PBEsol, Reuss's bound at 300 K run on cubic NpPd7 (Fm-3m) finished: PBEsol Reuss bulk modulus KR at 300 K = 174.8 GPa
PBEsol, Reuss's bound at 300 K run on BaZnSbF (P4/nmm) finished: PBEsol Reuss bulk modulus KR at 300 K = 42.3 GPa